Calculated properties

Crystal; Symmetry; Case; Functional; Remark; Result; lab value
LaHf5N4; C2/m, monoclinic; -; r²SCAN; -; average DOS within approximately ±0.2 eV of the Fermi level 0.376 states/eV per atom; -
ordered Zr2Te2.5S0.5; C2/m, monoclinic; -; PET-OMAD-S (machine-learned potential); -; lowest q = 0 optical phonon frequency ν_opt (minus sign if imaginary) 55.52 cm^-1; -
SrLaVO4; I4mm, tetragonal; -; HISS; doubtful; calculated bandgap 2.27 eV; -
YMnTiSn2; I-4m2, tetragonal; -; r²SCAN; doubtful; net magnetic moment μ 0.36 μB per atom; -
Bi2Os2O7 pyrochlore; -; -; HSE06; -; calculated bandgap 0.00 eV; -
Sc4CoCu3; Pmm2, orthorhombic; -; r²SCAN; -; formation energy -0.23 eV per atom; -
SnGeSi6; P1; -; PBEsol; -; mean atomic volume 21.9 Å3/atom; -
W3TaB4; Amm2, orthorhombic; +2% biaxial strain in the (100) plane; r²SCAN; -; mean atomic volume 10.8 Å3/atom; -
W3Pd2; I4/mmm, tetragonal; -; TM; -; average DOS within approximately ±0.2 eV of the Fermi level 0.741 states/eV per atom; -
Nb3W3Mo2; Cmm2, orthorhombic; -; r²SCAN; -; calculated bandgap 0.00 eV; -
MoS2 (molybdenum disulfide); P-6m2, hexagonal; -; evGW@r2SCAN; doubtful; extinction coefficient k at 589 nm 0.001; -
LaZrPd6; P4/mmm; +1.5% uniaxial strain along [100]; r²SCAN; -; "cell length c 8.188 Å; density ρ 10.39 g/cm^3; mean nearest-neighbour (NN) spacing 2.824 Å; shortest Zr–neighbor distance in the first coordination shell 2.791 Å; maximum first-shell bond length around zirconium 2.912 Å; average Poisson strain -0.462 %"; -
TiMn2Se6; P-3m1; at 3 GPa; rev-vdW-DF2; -; calculated bandgap 0.00 eV; -
Rb3NiO2; P42/mnm; spins ferromagnetic; r²SCAN; -; maximum site-projected spin moment 0.857 Bohr magnetons; -
Ga2Te2ClBr; Cm, monoclinic; -; r2SCAN+rVV10+SOC; -; formation energy -0.77 eV per atom; -
GaAl2C; R-3m; -; r²SCAN; -; mean atomic volume 14.6 Å3/atom; -
C10H12As2O4; P-1, triclinic; -; LDA; -; average electron effective mass 1.77 m_0; -
GeSb4S7; P-3m1; +0.75% biaxial strain in the (0001) plane; r2SCAN0; -; calculated bandgap 1.54 eV; -
Sc4CdCu2Zn; R-3m, rhombohedral; -0.75% biaxial strain in the (0001) plane; PET-OMat-S (machine-learned potential); -; "strain energy 1.028 meV per atom; mean in-plane stress (negative in compression) -1.171 GPa"; -
In2Ga3P4As; R3m, rhombohedral; -; r²SCAN; -; "lattice parameter a 4.005 Å; cell length c 49.44 Å; density ρ 4.625 g/cm^3; mean nearest-neighbour (NN) spacing 2.428 Å"; -
Sc2In3AlN6; P3m1, trigonal; -; SevenNet-l3i5 (machine-learned potential); -; formation energy -0.65 eV per atom; -
AgScS2; P3m1, trigonal; -; PET-OMat-S (machine-learned potential); -; formation energy -1.22 eV per atom; -
V5C3P2; R-3m, rhombohedral; on the lattice of Ti5C3P2; PBEsol+DMFT; -; calculated bandgap 0.00 eV; -
SnGa4S7; Pc; -; HSE06; -; calculated bandgap 3.27 eV; band gap = 3.1 eV (monoclinic)
AuCuBi2O2S2; P-4m2, tetragonal; -; r2SCAN+D3(BJ); -; formation energy -0.70 eV per atom; -
Ta4TiPt3; Cmmm, orthorhombic; -; LAK; -; calculated bandgap 0.00 eV; -
Hg2SnGeP4; I-4, tetragonal; -; WC; -; calculated bandgap 0.00 eV; -
TiVSnS6; R3, rhombohedral; -; BEEF-vdW; -; mean atomic volume 22.5 Å3/atom; -
In6Al2Sb3As5; R3m; at 4 GPa; r²SCAN; -; "lattice parameter a 4.274 Å; cell length c 83.98 Å; density ρ 5.559 g/cm^3; mean nearest-neighbour (NN) spacing 2.581 Å; shortest In–neighbor distance in the first coordination shell 2.579 Å; maximum first-shell bond length around indium 2.762 Å"; -
In5AlAs4Sb2; Pmm2, orthorhombic; -; PBEsol; -; mean atomic volume 29.3 Å3/atom; -
ZnTaNbSb3; I2_12_12_1, orthorhombic; -; r²SCAN; -; formation energy -0.20 eV per atom; -
TaMoCo3Cu; R3m; -; r2SCAN+rVV10; -; mean atomic volume 12.7 Å3/atom; -